First-principles data

Q: What does TM give for CsRbAgCl7 (space group I-4m2, #119) (remark: doubtful: the cell and its end members may not have kept one structure)?
A: The alloy formation enthalpy from the I4/mmm parent compounds Cs2AgCl7 and Rb2AgCl7 is 0.666 meV atom⁻¹.